DFT results

Compound, Space group, System, Theory, Formation energy per atom [eV/atom]
ZrZnBi2, I4/mcm, -, r2SCAN+rVV10, -0.09
Fe2Ru3Ga, P4/mmm, -, r2SCAN, -0.10
ZnMo2O5, P21/c, -, r2SCAN, -1.96
ScGaSiO5, C2/m, nonmagnetic calculation, r2SCAN, -2.95
Ga5Ge2, C2/m, -, r2SCAN, 0.04
Bi2SnS5, P21/m, -, r2SCAN+rVV10, -0.46
RbNiO2, I-42d, -, r2SCAN+U, -1.18
Ac4Fe4NiGe7, Cm, -, r2SCAN, -0.51
BaTmFe2O5, Pmma, -, r2SCAN+U, -2.63
Nb2VMn3, P63/mmc, -, r2SCAN, -0.09
InV2O4, I41/amd, -, r2SCAN+U, -2.21
Cu2Ta2Se5, P2, -, r2SCAN+rVV10, -0.69